The (001) surface of SnSiO4 (space group P-421m) (11.9 Å film) was studied in DFT-LDA, where its work function equals 5.42 eV.
Within revTPSS, Li2NaHg (space group Fm-3m) is found to have a density of states within about 0.4 eV of the Fermi level of 0.446 states/eV per atom.
Within SevenNet-0 (machine-learned potential), the (110) surface of ZrTiCN (space group P4/mmm) (film thickness 9.0 Å) is found to have a surface energy of 1.25 J/m².
Within DFT-LDA, the (112̄0) surface of ZnBeO₂ (space group P3m1) (film thickness 7.4 Å) is found to have an electron affinity of 3.51 eV.